r2SCAN on r2SCAN+rVV10 geometries run on free-standing (110) slab of tetragonal (P42/nmc) HfO2 with 8 cation layers, 2 O removed from each face of the 26 Å² slab cell with 2 F added for each one, indexed using cell edges of 3.6, 3.6 and 5.2 Å (remark: not checked against measurements; it may have no barrier to the lower form; only metastable) finished: surface energy σ (mean of both faces, relative to the crystal and free HF and H2O at 0 K) = -1.65 J m⁻², ΔE vs. bulk m-phase (P21/c) and free HF and H2O at 0 K = -188.1 meV per cation, formation energy of the F-substituted slab from the clean slab and HF with loss of H2O, per O replaced by 2 F (negative if favourable) = -2.850 eV, magnitude of the vacuum potential step across the slab = 0.03 eV